First-principles data

At the r2SCAN+rVV10 level, ScSbSe2 (R-3m, no. 166) shows a net magnetic moment μ of 0.00 μ_B/atom. According to r2SCAN, 2H-LiNbS2 (P63/mmc) has a BTE-calculated LTC along the a axis at 300 K using r2SCAN of 19.27 W/(m K), a phonon thermal conductivity along b at 300 K from r²SCAN Boltzmann transport calculations of 19.27 W/(m K), a c-axis κ_lat at 300 K from first-principles Boltzmann transport (r²SCAN) of 2.58 W/(m K), a MFP below which phonons contribute 50% of κ_lat at 300 K (r²SCAN, BTE) of 32.3 nm, a mean κ_lat at 300 K with no phonon–isotope scattering (r2SCAN phonon BTE) of 13.85 W/(m K) and a four-phonon contribution to the total scattering rate of heat-carrying phonons at 300 K (BTE, r2SCAN) of 8.0 %. At the r2SCAN level, the (01-18) surface of Sc3Fe7B2 (R-3m, no. 166) shows an E_surf of 2.35 J m⁻². At the G₀W₀@r2SCAN level, SrAl12O19 (P63/mmc) shows a computed E_g,dir − E_g (G0W0, no excitonic effects) of 0.00 eV. At the Boltzmann equation in PET-MAD, on a structure that the potential relaxed and DFT didn't level, ZnBeTe2 (I-42d, no. 122) (temperature: 300) shows a relative weight of the Wigner coherence term in κ_lat at 300 K (BTE with an ML interatomic potential) of 0.77 %, a relative weight of the four-phonon channel in the scattering of phonons that carry heat, from MLIP-based Boltzmann transport at 300 K of 9.5 %, a mean free path above which phonons carry half of the heat at 300 K (Boltzmann transport, machine-learned potential) of 289.4 nm, a κ_L along a at 300 K (MLIP, BTE) of 17.95 W/(m K), a lattice thermal conductivity along the b axis at 300 K from the Boltzmann transport equation with a machine-learning potential of 17.95 W/(m K) and a c-axis lattice thermal conductivity at 300 K from the Boltzmann transport equation with a machine-learned potential of 16.13 W/(m K). At the a photodiode's simulation (drift-diffusion, with HSE06's gap and AMSET on r2SCAN's bands) level, CsPbBr3 (Pnma) (remark: for evenly absorbed light, since the calculation absorbs none) shows a photodiode cut-off frequency of 0.10 GHz and a saturation photocurrent per unit area of 21.9 A/cm². At the r2SCAN level, the (010) surface of YCo3Ni2 (Cmmm, no. 65) shows an E_surf of 1.90 J m⁻². According to r2SCANh, ZnGaPS (R3m, no. 160) has an E_f of -0.77 eV atom⁻¹. At the r2SCAN level, HfVSi (P4/nmm, no. 129) shows an electrical resistivity at 300 K of 15.2 μΩ-cm. At the r2SCAN, for the best-conducting or the mean polarisation level, Dy6Ni2Si (Immm, no. 71) (remark: above a zero of ε1 at 0.57 eV that is too damped to count) shows an energy of the lowest-lying plasmon mode for the most conducting or the mean polarization of 13.54 eV. According to r2SCAN, the (012) surface of Sc3InO2 (Pmmn, no. 59) has a WF of 3.70 eV. According to r2SCAN+rVV10, Nd3AlSe6 (Cmc21, no. 36) has a mean atomic volume of 27.9 Å^3/atom. At the r2SCAN+D4 level, CuSbS3 (R-3, no. 148) shows a ρ of 4.50 g/cm3 and an energy above the convex hull of competing phases of 37 meV atom⁻¹. According to HSE06, Rb2NaBiF6 (Fm-3m, no. 225) has a computed smallest direct gap of 6.50 eV. According to r2SCAN+rVV10, RbCeTe2 (R-3m, no. 166) has a computed smallest direct gap of 1.01 eV. In the lab, ZnSnAs2 (I-42d) shows a thermal conductivity of 7.4 W/(m K) (298 K). At the Boltzmann equation in r2SCAN+rVV10 level, chalcopyrite zinc tin diarsenide shows a relative coherence contribution to the lattice thermal conductivity at 300 K (BTE, r2SCAN) of 1.18 %, a ratio of maximum to minimum directional lattice thermal conductivity at 300 K from the Boltzmann transport equation with the r2SCAN functional of 1.05, a smallest principal value of the lattice thermal conductivity tensor at 300 K from the Boltzmann transport equation with r²SCAN of 17.77 W/(m K), a mean relative phonon linewidth at 300 K (BTE, r2SCAN) of 1.13 % and a mean phonon thermal conductivity κ_ph at 300 K calculated using r2SCAN with van der Waals corrections of 18.1 W/(m K). According to Boltzmann equation in PET-MAD, on a structure that the potential relaxed and DFT didn't, Li3BiS3 (R-3, no. 148) (temperature: 300) has a relative weight of the Wigner coherence term in κ_lat at 300 K (BTE with an ML interatomic potential) of 16.00 %, a relative weight of the four-phonon channel in the scattering of phonons that carry heat, from MLIP-based Boltzmann transport at 300 K of 9.0 %, a mean free path above which phonons carry half of the heat at 300 K (Boltzmann transport, machine-learned potential) of 20.4 nm, a κ_L along a at 300 K (MLIP, BTE) of 1.73 W/(m K), a lattice thermal conductivity along the b axis at 300 K from the Boltzmann transport equation with a machine-learning potential of 1.73 W/(m K) and a c-axis lattice thermal conductivity at 300 K from the Boltzmann transport equation with a machine-learned potential of 1.72 W/(m K). According to r2SCAN, MgPtF6 (R-3, no. 148) has a mean atomic volume of 12.2 Å^3/atom. According to r2SCAN+rVV10, NaAlPH (P3m1, no. 156) (temperature: 300) has a c-axis κ_lat at 300 K from first-principles Boltzmann transport (r²SCAN) of 2.44 W/(m K). Experimentally, ZnTe0.5Se0.5 (alloy, F-43m) has a band gap of 2.12 eV. At the HSE06+D3 level, ordered ZnTe0.5Se0.5 (R3m, no. 160) shows a computed smallest direct gap of 1.58 eV, a ρ of 5.64 g/cm3 and an energy above the convex hull of competing phases of 30 meV atom⁻¹. At the MPB, on r2SCAN+rVV10 with the gap of HSE06 level, MgGa2SiN4 (I-42m, no. 121) shows a smallest centre-to-centre separation of a waveguide pair at λ = 1310 nm of 1900 nm. According to r2SCAN+rVV10, the (110) surface of Cs2Cd2S3 (C2/m) has an E_surf of 0.39 J m⁻². At the r2SCAN level, Mg3MnRh4 (Pmmm, no. 47) shows a net magnetic moment μ of 0.00 μ_B/atom. According to HSE06, SrGa2As2O7 (R32, no. 155) (remark: without LO-TO splitting) has a highest Γ-point phonon frequency of 958 cm^-1. At the PBEsol level, the (100) surface of YCuSb2 (P4/nmm, no. 129) shows a WF of 4.17 eV. At the r2SCAN level, CaBe2N2 (I4/mcm, no. 140) shows a r²SCAN fraction of the positive part of CTE(300 K) compensated by modes with γ_i < 0 of 3 %, a r2SCAN full-QHA average linear CTE at 300 K of 11.3 ppm/K and a r2SCAN-calculated strength of the thermoelastic relaxation at 300 K of 12.37 parts per thousand. In experiments on ZnTe (F-43m), the band gap is 2.3 eV (bulk). According to an optimally tuned hybrid with spin-orbit coupling, ZnTe (zinc telluride) has a computed VBM–CBM gap of 2.26 eV. At the r2SCAN level, Ti2VMo2 (I4/mmm, no. 139) shows an E_f of -0.03 eV atom⁻¹. At the r2SCAN level, stannite-type CuZn2GaS4 shows a maximum directional lattice thermal conductivity at 300 K from the Boltzmann transport equation with r2SCAN of 16.87 W/(m K). According to Boltzmann equation in PET-MAD, on a structure that the potential relaxed and DFT didn't, ZrTe4 (P4/mcc) (temperature: 300) (remark: without scattering by electrons; metallic, and in good metals electrons carry most of the heat; the lattice part leaves out scattering by electrons, so may be too high) has a lattice thermal conductivity along the b axis at 300 K from the Boltzmann transport equation with a machine-learning potential of 3.46 W/(m K) and a c-axis lattice thermal conductivity at 300 K from the Boltzmann transport equation with a machine-learned potential of 5.78 W/(m K). According to HSE06, OsGa3 (P42/mnm, no. 136) has a computed VBM–CBM gap of 1.15 eV. According to r2SCAN+U, Lu2Mn2O7 (Fd-3m) has a compression modulus of 216 GPa.